DFT results

According to DFT (r2SCAN), WB₂ (R-3m) has a formation energy from the elements of -0.3 eV/atom.